Calculated properties

Formula; System; Theory; Remark; E_vac − E_VBM [eV]
Mo2 S4 Se1 Te1 W1; two-dimensional crystal, in-plane εxx = εyy = -3%; GGA-PBEsol; doubtful; 4.91
Pt1 S1 Se1; two-dimensional crystal; GGA-PBE; doubtful; 6.33
Hf2Se3S; sheet, +1.6% uniaxial strain along a shortest lattice vector; revTPSS; -; 5.69
ordered CdS0.5Se0.5; two-dimensional crystal; LDA; -; 5.14
Bi1 Sb1 Se1 Te2; two-dimensional crystal, εxx = +3%, other strain components zero, x ∥ shortest lattice vector; HSE06@PBE; -; 5.46
WMoTe4; sheet; HSE; -; 5.11
WMoS4; sheet, +2% uniaxial strain along a shortest lattice vector, other dimensions held; GGA-PBEsol; -; 5.85
Sb2 Se2 Te1; two-dimensional crystal, in-plane εxx = εyy = -3%; HSE06@PBE; -; 5.41
SnBiSbSe4; sheet; r²SCAN; doubtful; 5.67
Ga5 In1 Te6; two-dimensional crystal, in-plane εxx = εyy = +2.4%; LDA; -; 5.19
ordered In0.5Ga0.5Te; two-dimensional crystal; GGA-PBE; doubtful; 5.36
In1 Se1; two-dimensional crystal; HSE06@PBE; -; 6.43
Bi3 S3 Sb1 Te3; two-dimensional crystal, in-plane εxx = εyy = -1%; GGA-PBE; doubtful; 5.57
WS2; sheet; GGA-PBEsol; -; 5.76
Br2 Ge1 La2; two-dimensional crystal; LDA; -; 4.82
Zn2PBr; sheet, +1.5% uniaxial strain along a shortest lattice vector, other dimensions held; revPBE+SOC; doubtful; 4.15